[r2SCAN+rVV10] monoclinic BaP3 (P21/c): ΔEf = -0.84 eV atom⁻¹
[r2SCAN+rVV10] hexagonal molybdenum diselenide (MoSe2) (P-6m2): average volume per atom = 22.6 Å3/atom